First-principles data

Task: estimate the SevenNet-l3i5 (machine-learned potential) result for Sr2Sb2O7 (Cmc2_1).
Answer: bulk modulus 106 GPa